formula & symmetry & system & functional & magnetic moment [μB/atom] & observed \\
\hline
FeCo & #166 & under an applied pressure of 7.5 GPa & r²SCAN & 2.24 & FeCo (Pm-3m) at ambient pressure: saturation moment per atom 2.5 μB (0 K) \\
RuNbSr2O6 & #87 & - & GGA-PBE & 0.09 & - \\
Ti2NiMgO6 & #146 & under an applied pressure of 7.5 GPa & revPBE & 0.20 & - \\
iron(II) oxide & #225 & - & LDA & 1.86 & - \\
Pb3ZrRu2O9 & Cmmm & - & r²SCAN & 0.27 & - \\
CoRuH3 & #63 & - & revPBE & 0.44 & - \\
ReMoTe4 & #187 & - & r²SCAN & 0.16 & - \\
Cu2AlCo & #99 & - & GGA-PBEsol & 0.06 & - \\
AuCo2Sn & P-6m2 & spins alternating (0001) planes & GGA-PBE & 0.00 & - \\
Mn2SrF10 & #7 & - & PBE+U & 0.46 & - \\
Li5Ni9P7 & P-6 & - & GGA-PBE & 0.00 & - \\
FePtPdNi & Pmmm & - & rSCAN & 1.27 & - \\